Simulation summary

Compound  Space group  System  Functional  Result
cubic titanium trialuminide  -  under +1.5% shear between [110] and [001]  HSE06  lowest optical phonon at the zone centre (negative if imaginary) 266.7 cm⁻¹
Al4P3Sb  P3m1  -  LDA  volume 22 Å³/atom